First-principles data

Q: What does r2SCAN ΔSCF on r2SCAN+rVV10 geometries give for a surface O atom (bonded to 3 Hf; 3.9 Å below the adsorbate-free surface's top heavy atom) beside intact adsorbed ZrCp(NMe2)3 on amorphous HfO2 with 6.7 OH per nm² (coverage 0.84 per nm²) (remark: its lab check passed, but had no case like this; one small patch, and a learned potential made the glass; a bond of the surface opens)?
A: The BE(O 1s) relative to E_vac of the surface prior to adsorption (single-line experimental calibration) is 534.24 eV, the XPS chemical shift of O 1s from the substrate component is -0.11 eV, the initial-state term of ΔE_B(O 1s) relative to the substrate line is -0.16 eV and the final-state contribution to the O 1s core-level shift relative to the substrate peak is 0.05 eV.